DFT results

Crystal  Space group  Case  Functional  Remark  Result
Rh  Fm-3m  interstitial P, most stable site, P next to 6 Rh, P taken from PH3 with release of H2  RPBE on rescaled r2SCAN geometries  not checked against measurements  solution energy (without zero-point energy) 0.66 eV; solution energy (with zero-point energy from r2SCAN) 0.51 eV
InAl7N8  Cm  La on Al's site, an ordered alloy, on the 2a site with 4 N neighbours at a mean 1.91 Å, with the pure elements as reservoirs  HSE06  a hybrid suits this metal reservoir poorly; not checked against measurements  formation energy with Fermi level in mid gap 2.37 eV; most stable charge with Fermi level in mid gap 0.00 e; formation energy with Fermi level at valence band top (charge +1) 2.01 eV; formation energy with Fermi level at valence band top (charge 0) 2.37 eV
acac adsorbed on Ir(111)  -  acac: acetylacetonate  optB88-vdW//rev-vdW-DF2  the same calculation in rev-vdW-DF2 missed its lab check  formation energy (against CH4(g), H2O(g) and H2(g)) 4.10 eV
N occupying the oxygen site in amorphous 3:1:1 In-Ga-Zn oxide  -  at an O site originally bonded to Zn at 2.07 Å, In at 2.12 Å, In at 2.16 Å, In at 2.22 Å  HSE06 (relaxed in HSE06)  a learned potential made the glass; not checked against measurements, and a related check on crystals missed; one site in one model  reaction energy of filling the O vacancy (negative if favourable) (from ½N2, charge 0 when empty and -1 when filled, Fermi level at the conduction band minimum) 0.11 eV; reaction energy of filling the O vacancy (negative if favourable) (from ½N2, charge +2 when empty and -1 when filled, Fermi level at the conduction band minimum) -0.01 eV